When V_Ga^0 in Ca2 Ga1 Pd3 (R-3m) (24-atom cell) is calculated with HISS, the density of states within about 0.4 eV of the Fermi level is 0.288 states/eV per atom.
When Ti2WSi2 (P4/mbm) is calculated with vdW-DF-cx, the density of states within about 0.2 eV of the Fermi level is 0.403 states/eV per atom.
We ran SCAN on H1 N1 Sr1(001) (Cmcm) (13.6 Å film) and found that its calculated smallest direct gap is 1.786 eV.
When a (001) film of Ag5 Sc6 Sn1 (about 7 Å thick ({110} on the underlying cubic axes), with Cd for the outermost Ag) is calculated with DFT-HSE06, the density of states within about 0.2 eV of the Fermi level is 0.764 states/eV per atom.
We ran optB88-vdW on Hf5 N5 Ti1 (C2/m) and found that its calculated band gap is 0.00 eV.
When Pb substituting for Zr (site 2 of 2) in SrHfZr2N4 (R3m) (1 in 8) is calculated with DFT-r2SCAN (remark: doubtful), the density of states within about 0.4 eV of the Fermi level is 0.225 states/eV per atom.
When Tl_Sn in Cu1 Sc1 Se2 Sn1 Te1 (Cmcm) (1 in 6) is calculated with DFT-PBEsol, the density of states within about 0.4 eV of the Fermi level is 0.178 states/eV per atom.
When ordered Li3Ba2Ta0.5Nb0.5N4 (C2) is calculated with LAK, the electron effective mass is 1.01 m_e.
We ran DFT-r2SCAN on LaIr2Ga2 (P4/nmm) and found that its density of states within about 0.4 eV of the Fermi level is 0.477 states/eV per atom.
We ran DFT-HSE06 on the (11-20) surface of YHfP2 (R-3m) (3.8 Å film) and found that its calculated band gap is 0.00 eV.
We ran BLYP on the (010) face of copper indium sulfide (CuInS2) (Pnma) (9.5 Å film) and found that its ionization potential is 4.90 eV. Experiment gives CuInS2 (I-42d) an ionisation energy of 5.05 eV.
When V_In^0 (site 2 of 3) in As2 In3 P1 (P21) (24-atom cell, from the pure elements) is calculated with DFT (LDA) (remark: doubtful: it includes the strain energy of another functional's geometry), the formation energy is 3.90 eV.
We ran DFT-r2SCAN on F6 Hf1 Mn1 (R-3) (remark: doubtful) and found that its electron effective mass is 1.32 m_e.
We ran DFT-r2SCAN on Au substituting for Pd in ScPdNi2 (P4/mmm) (1 in 8) and found that its density of states within about 0.4 eV of the Fermi level is 0.617 states/eV per atom and its largest spin moment on one atom is 0.328 μB.
When S_Se in a sheet of Mg1 P1 Se3 (1 in 24) is calculated with DFT-HSE06, the lattice constant a is 6.400 Å, the height between the outermost atoms is 3.476 Å, the mean distance from the doped site to its nearest neighbour is 2.036 Å and the change in area per atom is -0.424 %.
We ran DFT-HSE06 on Zn_Ga in Ga1 La1 Rh1 (P4/nmm) (1 in 8) and found that its substitution energy is 0.86 eV.
We ran MACE-MPA-0+D3(BJ) (machine-learned potential) on Pt_Bi in eulytine (bismuth orthosilicate) (1 in 8) and found that its substitution energy is 4.99 eV.
When Ta_Th in thorium nitride fluoride (ThNF) (R-3m) (1 in 8) is calculated with DFT-r2SCAN, the net spin moment of the cell is 1 μB and the largest spin moment on one atom is 0.043 μB.
We ran PBEsol+DMFT on V_Pt^0 in Fe1 Ni2 Pt1 (I4/mmm) (32-atom cell) and found that its largest lasting moment of a d shell in the paramagnet is 2.718 μB and its largest instantaneous moment of a d shell is 2.888 μB.
When Pb_Si in Mn5Si3-type pentaniobium trisilicide (1 in 12) is calculated with DFT-PBEsol, the substitution energy is 2.95 eV.
When Co1 Rh4 V4 (I4/mmm) is calculated with r²SCAN+rVV10, the volume is 13.0 Å³/atom.
When Cu1 Fe1 Pd3(100) (Cmcm) (5.8 Å film) is calculated with DFT-HSE06 (remark: doubtful: the cells may be in different spin or electronic states, so their differences needn't come from the stated change), the density of states within about 0.2 eV of the Fermi level is 0.215 states/eV per atom, the spin polarisation near the Fermi level is -24.40 % and the largest spin moment on one atom is 3.840 μB.
We ran DFT-r2SCAN on Cl_O (next to 3 Lu) in Lu1 O6 Sc1 Y2 (P-6m2) (1 in 18) and found that its lattice constant a is 3.704 Å, its lattice constant c is 12.21 Å, its mean distance from the doped site to its 3 nearest neighbours is 2.410 Å and its change in volume per atom is 3.154 %.
When Hf5SSe9 (Cm) is calculated with r²SCAN+rVV10 (remark: doubtful: it includes the strain energy of another functional's geometry), the formation energy is -1.59 eV/atom.
When Bi2 Ca1 F8(100) (I4/mmm) (8.4 Å film) is calculated with r²SCAN+SOC, the electron affinity is 3.95 eV.
We ran DFT-r2SCAN on Sn substituting for In (site 3 of 5) in In5Ga2P7 (P1) (1 in 10) and found that its calculated widest gap near the Fermi level is 1.049 eV and its calculated gap between filled and empty levels is 0.000 eV.
When Mg4NiAu2 (R-3m) is calculated with HSEsol, the calculated band gap is 0.00 eV.
We ran HSE03 on the (10-10) surface of BaSrTe2 (R-3m) (8.3 Å film) and found that its ionization potential is 4.24 eV.
We ran DFT-r2SCAN on K_Sr in Mo1 O6 Sr3 (R-3) (1 in 12) (remark: doubtful: the cell isn't fully relaxed) and found that its substitution energy is 4.54 eV.
We ran HSE06@PBE on ordered Al0.5Ga0.5N(11-20) (P3m1) (4.7 Å film) and found that its electron affinity is 3.47 eV.
When CsCuF3 (P4/mbm) is calculated with DFT-HSE06, the calculated band gap is 3.73 eV.
When Cu_Fe in Fe2 Np1 Si2 (I4/mmm) (1 in 10) is calculated with DFT-PBEsol, the density of states within about 0.4 eV of the Fermi level is 1.777 states/eV per atom, the spin polarisation near the Fermi level is 60.14 %, the net spin moment of the cell is 14.86 μB and the largest spin moment on one atom is 3.098 μB.